Computed values

(010)-oriented In3AlN3P surface [Cm], slab thickness = 7.1 Å / HSEsol / ionization energy 4.6 eV
Cd2HgS2Te [I-4m2] / r2SCAN+D3(BJ) / computed largest gap near E_F 0.566 eV / computed ε(lowest unoccupied) − ε(highest occupied) 0.566 eV
(100)-oriented Sn2MnTe4 surface [C2/m], slab thickness = 6.8 Å / DFT-r2SCAN / total magnetic moment per atom 0.5 μB/atom
MgCoZn12 [C2/m] / DFT-PBEsol / Θ_D (elastic) 335.9 K
CrRu6Pd2 [Immm] / DFT-r2SCAN (remark: doubtful: it includes the strain energy of another functional's geometry) / alloy formation enthalpy from the I4/mmm parent compounds CrRu8 and CrPd8 58.00 meV per atom
Ca2Mg4Zn [R-3m] / vdW-DF2 / DOS within ~0.2 eV of E_F 0.569 states/eV per atom
Sc4Au3In [C2/m] / DFT (LDA) / DOS within ~0.4 eV of E_F 0.904 states/eV per atom
Bi2InSb3Te9 [P3m1], Cd atom occupying a Bi lattice site (site 1 of 2), substituted fraction x = 1/6 / rVV10 / substitutional energy 0.3 eV
MnFe3N4 [I-42m], Cu atom occupying a Mn lattice site, substituted fraction x = 1/4 / DFT-PBEsol / substitutional energy 1.7 eV
(100)-oriented Ca2SnS4 surface [Pbam], slab thickness = 17.6 Å / r2SCAN+D3(BJ) / ionization energy 5.6 eV
CaLaSe2 [I41/amd], S substituting for Se, 1 in 16 / optB88-vdW / DOS within ~0.4 eV of E_F 0.343 states/eV per atom
La2YIrO7 [Ama2] / r2SCAN+rVV10 / total magnetic moment per atom 0.2 μB/atom
MnCoO4 [C2/m], sheet, 1 layer / rVV10 / DOS within ~0.2 eV of E_F 0.725 states/eV per atom / spin polarization around the Fermi energy -34.62 % / max. atomic spin moment m_s 2.507 Bohr magnetons
(001)-oriented TiCo surface [Cmcm], slab thickness = 6.0 Å / HSE12 (remark: doubtful: it includes the strain energy of another functional's geometry) / surface energy per unit area 2.7 J/m²
Bi4S3OTe2 [C222] / DFT-r2SCAN (remark: doubtful: the cell and its end members may not have kept one structure) / alloy formation enthalpy from the I4/mmm parent compounds Bi2O2Te and Bi2S2Te 75.80 meV per atom
La2Sn2O7 pyrochlore, Hf atom occupying a La lattice site, substituted fraction x = 1/8 / DFT-r2SCAN / lattice constant a 10.71 Å / ⟨d⟩ from the doped site to its 8 NNs 2.459 Å / per-atom volume change ΔV/V_0 -0.514 %